DFT results

bare amorphous InGaZnO4, surface Zn atom (bonded to 3 O, and to C of the adsorbate; 1.7 Å below the adsorbate-free surface's top heavy atom) beside intact adsorbed Pt(MeCp)Me3, coverage 0.86 per nm²; r2SCAN ΔSCF on r2SCAN+rVV10 geometries (remark: its lab check passed, but had no case like this; one small patch, and a learned potential made the glass); ΔBE(Zn 2p3/2) vs. the substrate peak: 0.22 eV; initial-state contribution to the Zn 2p3/2 core-level shift relative to the substrate peak: 0.52 eV; core-hole screening contribution to the Zn 2p3/2 BE shift relative to the substrate signal: -0.30 eV